[TASK on r2SCAN geometries] F-doped ZnO (P63mc, 2.08% of O sites substituted, 8.8×10²⁰ cm⁻³), periodic charge-neutral doping, pristine r2SCAN lattice constants, SOC not included (remark: the same calculation in HSE06 missed its lab check): ε_F − ε_v = 2.975 eV, increase in the optical gap ΔE_g,opt = 1.026 eV, optical effective mass of electrons m*_opt = 0.435 m₀, ħω_p = 1.67 eV
[DFT-r2SCAN] InGaZnO4:Ta (R3m, 11.1% substitution on the Ga site, [Ta] = 1.4×10²¹ cm⁻³), ordered uncharged dopants in a crystal with separate gallium and zinc layers, r2SCAN-optimized lattice of the undoped material, spin-orbit effects ignored (remark: the same calculation in HSE06 missed its lab check): ε_F − ε_v = 3.623 eV, increase in the optical gap ΔE_g,opt = 1.881 eV, optical effective mass of electrons m*_opt = 0.650 m₀, ħω_p = 2.40 eV
[DFT-r2SCAN] cubic SiC (3C, F-43m) with 3.7% of the carbon atoms replaced by phosphorus (1.8×10²¹ cm⁻³), periodic charge-neutral doping, pristine r2SCAN lattice constants, SOC not included (remark: the same calculation in HSE06 missed its lab check): ε_F − ε_v = 2.275 eV, optical effective mass of electrons m*_opt = 0.384 m₀, ħω_p = 2.54 eV
[LAK on r2SCAN geometries] SnO2 (P42/mnm) with P on 4.17% of the Sn sites (1.1×10²¹ cm⁻³), periodic array of neutral dopants, at the undoped r2SCAN lattice, no spin-orbit coupling (remark: the same calculation in HSE06 missed its lab check): ε_F − ε_v = 3.115 eV, increase in the optical gap ΔE_g,opt = 1.113 eV, optical effective mass of electrons m*_opt = 0.406 m₀, ħω_p = 1.98 eV
[TASK on r2SCAN geometries] F-43m SiGe host with antimony incorporated at 3.7% of the silicon lattice positions (8.7×10²⁰ cm⁻³), ordered alloy, periodic dopants in charge state q = 0, undoped lattice parameters from r2SCAN, w/o SOC (remark: the same calculation in HSE06 missed its lab check): ε_F − ε_v = 1.336 eV, optical effective mass of electrons m*_opt = 0.364 m₀, ħω_p = 1.81 eV
[LAK on r2SCAN geometries] 3C polytype of SiC (F-43m) in which nitrogen substitutes for 1.56% of the carbon atoms (7.6×10²⁰ dopants per cm³), periodic charge-neutral doping, pristine r2SCAN lattice constants, SOC not included (remark: the same calculation in HSE06 missed its lab check): ε_F − ε_v = 2.503 eV, optical effective mass of electrons m*_opt = 0.350 m₀, ħω_p = 1.72 eV
[TASK on r2SCAN geometries] F-43m GaAs host with tin incorporated at 1.56% of the gallium lattice positions (3.4×10²⁰ cm⁻³), periodic charge-neutral doping, pristine r2SCAN lattice constants, SOC not included (remark: the same calculation in HSE06 missed its lab check; the Fermi level is uncertain; the sampled k-points may miss some valleys): ε_F − ε_v = 2.054 eV, increase in the optical gap ΔE_g,opt = 0.564 eV
[DFT-r2SCAN] cubic In2O3 (space group Ia-3) in which H replaces 2.08% of the O atoms (9.5×10²⁰ cm⁻³), periodic charge-neutral doping, pristine r2SCAN lattice constants, SOC not included (remark: the same calculation in HSE06 missed its lab check): ε_F − ε_v = 2.898 eV, increase in the optical gap ΔE_g,opt = 1.264 eV, optical effective mass of electrons m*_opt = 0.437 m₀, ħω_p = 1.74 eV